Task: estimate the hybrid DFT (HSE06) result for the Fe_Si defect in β-Si3N4 (charge -1, spin 5/2, about Cs symmetry, nucleus: N with 2 Si at 1.68 Å and 1 Fe at 1.90 Å, 1.9 Å from the atom with the most spin).
Answer: isotropic ¹⁴N hfcc 5.54 MHz, dipolar hyperfine coupling T of ¹⁴N (A∥ = A_iso + 2T) -0.94 MHz, C_Q(¹⁴N) -1.29 MHz, EFG asymmetry parameter η 0.80, site spin magnetisation (Voronoi-cell integration) 0.177 electrons and s-projected spin magnetization within the atom's PAW sphere 0.010 electrons

Q: What does DFT (r2SCAN) give for the F_O defect in cubic In2O3 (charge +1, atom: O with 4 In at 2.17 to 2.24 Å and 1 F at 2.76 Å, 2.8 Å from the defect)?
A: The ground-state Bader charge of O is -1.27 e and the change in O Bader charge relative to the perfect crystal is 0.02 e.

Q: What does r2SCAN+rVV10 give for a surface Ru atom (bonded to H and 9 Ru; level with the adsorbate-free surface's top heavy atom) beside intact adsorbed AlEt3 on bare Ru(0001) surface (surface coverage 0.99 nm⁻²) (remark: partly dissociated, with a bond stretched by over 18%)?
A: The Ru–H bond length is 2.04 angstrom, the smallest bond length d(Ru–Ru) is 2.57 angstrom and the largest bond length d(Ru–Ru) is 2.73 angstrom.

Task: estimate the rev-vdW-DF2 result for a (0001)-oriented Pd2Si surface in #189 (outer planes as cut: Pd3Si/Pd3Si2/Pd3Si/Pd3Si2 at depths of 0.0/1.7/3.5/5.2 Å) (remark: not checked against measurements).
Answer: work function Φ 4.86 eV
As measured, Pd2Si (P-62m) has a work function of 5.1 eV.

Q: What does r2SCAN-D4//ωB97X-D3(BJ) give for the gas-phase dissociative ionization e⁻ + AuCl(N2) → AuCl + N2⁺ + 2 e⁻ (remark: not checked against measurements)?
A: The E_th (thermochemical, 0 K) is 17.04 eV.

Q: What does rev-vdW-DF2//r2SCAN+rVV10 give for the reaction O-H* + Ru(EtCp)2 → O-Ru(EtCp)* + EtCpH (Ru(EtCp)2 = bis(ethylcyclopentadienyl)ruthenium) at a full inhibitor layer of benzotriazole (bound by benzotriazole + OH* → C6H4N3* + H2O; 2.1 per nm²) on amorphous SiO2 film surface with an areal OH density of 4.1/nm² (1.45 nm² periodic slab model) (remark: not checked against measurements; an unconfirmed saddle; one patch of a glass that a learned potential made; the slab has a lower form)?
A: The transition-state level, with the zero of energy at the separated reactants is 1.50 eV and the energy barrier with respect to the adsorbed state is 2.46 eV.

Q: What does HSE06 on r2SCAN geometries give for R3m InGaZnO4 with 11.1% of the Ga atoms replaced by Nb (1.4×10²¹ cm⁻³) (non-SOC calculation, crystal with distinct Ga and Zn layers, ordered array of charge-neutral dopants, local symmetry C_s, undoped lattice constants from r2SCAN) (remark: not checked against measurements; another form is close in energy, and other methods may prefer it)?
A: The mean energy of the minority-spin Nb d level in the conduction band (above the valence band edge) is 5.83 eV, the bottom of the minority-spin Nb d level in the conduction band (above the valence band edge) is 5.47 eV, the top of the minority-spin Nb d level in the conduction band (above the valence band edge) is 6.23 eV, the occupation of the minority-spin Nb d state in the CB is 0.0 % and the share on Nb of the minority-spin Nb d level in the conduction band is 56 %.

Q: What does r2SCAN+rVV10 give for interstitial carbon within the layer of free-standing single-layer 2H-MoSe2 (remark: the same atoms are lower as another defect; not checked against measurements)?
A: The binding energy of the free neutral atom to the sheet (positive if bound) is 3.91 eV.

Task: estimate the harmonic transition-state theory on r2SCAN+rVV10//rev-vdW-DF2 result for C6* (chain) → CCCCC* + C* on Si-terminated Mo3Si(110) (chain-C6: a chain of bare carbon atoms) (remark: the same calculation in rev-vdW-DF2 missed its lab check on barriers).
Answer: log10 of the forward rate constant in s⁻¹ at 200 °C 2.6, log10 of the forward rate constant in s⁻¹ at 300 °C 4.5, log10 of the forward rate constant in s⁻¹ at 400 °C 5.9 and log₁₀(k_−1/s⁻¹), reverse step, per site with θ = 1 for each reacting adsorbate, T = 300 °C 8.2

Q: What does r2SCAN on r2SCAN+rVV10 geometries give for the reaction Al-O + HF → Al-F + H-O of one molecule with one Al-O bond in Al2O3 with an amorphous structure (one bond selected for low E_product, r = 1.68 Å, θ(Al–O–Al) = 125°, nearest neighbors of attacked Al: 4 O, of leaving O: 2 Al) (remark: the same calculation in r2SCAN+rVV10 missed its lab check on reaction energies; a learned potential made the glass; other bonds change too; the search is unsure in glasses with a metal; the molecule falls apart with no barrier; the attacked bond doesn't fully break)?
A: The energy change on reaction, starting from the free gas and the gas-free glass (negative when favoured) is -1.38 eV.

Task: estimate the DFT (r2SCAN) result for a-SiO2/a-InGaZnO4 interface with a nearby oxygen vacancy (a-InGaZnO4 side, 6.4 Å from interface 1, local coordination 1 Ga + 1 In + 1 Zn) (remark: one site in one model; a nearby site is lower; a lower state of another sort isn't counted; a lower structure may be missing; the same calculation in HSE06 missed its lab check).
Answer: U_eff (q = +1) -0.78 eV

Task: estimate the PBE0-D3(BJ)//ωB97X-D3(BJ) result for the homogeneous gas reaction PtCl2(CO)2 + SiCl2 → Pt(SiCl3)Cl(CO)2 (bond insertion) (remark: the same calculation in ωB97M-V missed its lab check on transition metals' reaction enthalpies).
Answer: H(products) − H(reactants) at 298 K -271.5 kJ mol⁻¹

Task: estimate the RPBE on rescaled r2SCAN geometries result for the O–vacancy complex in Ag in #225 (vacancy creation plus O insertion from an O2 gas reservoir, O–Ag coordination number 4) (remark: not checked against measurements).
Answer: E_sol (no ZPE) 0.79 eV and solution energy including r2SCAN zero-point energy 0.78 eV

Q: What does r2SCAN+rVV10 give for the reaction SiH2Cl2(g) → SiH2Cl* + Cl* (dissociative adsorption) at the two atoms of one dimer (bare Ge and bare Ge) on strained Si0.75Ge0.25(001)-(2×1):H, lattice-matched in plane to Si (−1.0%), with the reaction site excluded from the H coverage (2.36 nm² simulation cell) (remark: not checked against measurements; one random arrangement of the alloy)?
A: The pre-reaction adsorption energy, negative when bound is -0.41 eV and the product energy referenced to the separated reactants is -1.64 eV.

Task: estimate the rev-vdW-DF2 result for the band of the antisymmetric C-H stretch of CH3 bonded to Al and Si (one mode per cell) at the reacting site after the step SiMe3(NMe2) → SiMe3* + NMe2* on bare AlN(10-10) (slab model with a cell area of 0.9 nm²) (remark: not checked against measurements; the product may have lower forms).
Answer: IR intensity per cell with the field normal to the surface 0.1 km/mol

Task: estimate the r2SCAN on r2SCAN+rVV10 geometries result for a Cl atom (in ClMoO2; bonded to Mo; accepting 2 H bonds from N) of the adsorbed product of the step N-H* + MoO2Cl2 → N-MoO2Cl* + HCl on TiN(111), with a full layer of NH in the places of the next N (coverage 1.08 per nm²) (remark: an idealized termination; the product may have lower forms).
Answer: Bader charge on Cl in the ground state -0.57 e, Bader charge on Cl in the core-hole state, including the charge of the hole 0.02 e and number of electrons gained by the adsorbate on core-hole formation from Bader analysis, which overestimates the charge transfer 0.68